DFT results

According to r2SCAN on r2SCAN+rVV10 geometries, a surface O atom (bonded to Si, and to Hf of the adsorbate; 0.3 Å below the adsorbate-free surface's top heavy atom) beside the adsorbed product of the step O-HfBr3* + H2S → O-HfBr2(SH)* + HBr (earlier: HfBr4 binds at O-H and loses Br as HBr) on (101)-oriented α-cristobalite SiO2 with a single-silanol surface concentration of 4.9 × 10¹⁴ cm⁻² (surface coverage 0.61 nm⁻²) (remark: the product may have lower forms) has an initial-state Bader charge of O (no core hole) of -1.43 e and a final-state Bader charge of O, including the core-hole charge of -0.82 e.